low quartz (SiO2), substitutional Bi impurity at the Si site (Bi_Si), charge 0, spin 1/2, about C1 symmetry, nucleus: O with 1 Si at 1.61 Å and 1 Bi at 2.02 Å, 3.38 Å from the atom with the most spin / r2SCAN on HSE06 geometries (remark: in a test radical the isotropic part was over 25% off the all-electron value) / ¹⁷O A_iso: -51.8 MHz / anisotropic part b of the ¹⁷O hyperfine interaction (A∥ = a_iso + 2b): -18.3 MHz
tetragonal HfSiO4 in I4_1/amd, no. 141, substitutional Ti impurity at the Hf site (Ti_Hf), charge -2, spin 1, about Cs symmetry, nucleus: O with 1 Si at 1.60 Å, 1 Hf at 2.05 Å and 1 Ti at 2.30 Å, 2.3 Å from the atom with the most spin, mean of 2 alike / PBEsol on HSE06 geometries / ¹⁷O A_iso: -0.79 MHz / anisotropic part b of the ¹⁷O hyperfine interaction (A∥ = a_iso + 2b): 0.33 MHz / ¹⁷O CQ: -2.96 MHz / Voronoi spin population of the atom: 0.018 electrons
corundum (Al2O3), interstitial Ru (Ru_i), charge +1, spin 1/2, about Ci symmetry, nucleus: O with 4 Al at 1.86 to 2.06 Å and 1 Ru at 2.23 Å, 2.23 Å from the atom with the most spin, mean of 2 alike / HSE06 hybrid DFT / ¹⁷O A_iso: -101 MHz / anisotropic part b of the ¹⁷O hyperfine interaction (A∥ = a_iso + 2b): -16.6 MHz / Voronoi spin population of the atom: 0.103 electrons / integrated s spin density inside the atomic PAW sphere: 0.011 electrons / PAW-sphere p spin population of the atom: 0.076 electrons
monoclinic ZrO2, substitutional W impurity at the Zr site (W_Zr), charge 0, spin 1, about C1 symmetry, nucleus: O with 2 Zr at 2.05 to 2.13 Å and 1 W at 2.06 Å, 2.06 Å from the atom with the most spin / DD-PBE0 on HSE06 geometries / ¹⁷O A_iso: 2.34 MHz / anisotropic part b of the ¹⁷O hyperfine interaction (A∥ = a_iso + 2b): -2.70 MHz / ¹⁷O CQ: -2.84 MHz / Voronoi spin population of the atom: 0.083 electrons